At the r2SCAN+rVV10 level, a free-standing (100) film of 8 cation layers cut from tetragonal (P42/nmc) HfO2 (indexed on a 3.6 × 3.6 × 5.2 Å cell, with 3 × (O replaced by 2 F) on each face per 37 Å² cell) (remark: not checked against measurements; it may have no barrier to the lower form; only metastable) shows an in-plane polar displacement of cations relative to anions at the film centre (magnitude) of 0.066 Å and an out-of-plane polar displacement of cations relative to anions at the film centre (magnitude) of 0.025 Å.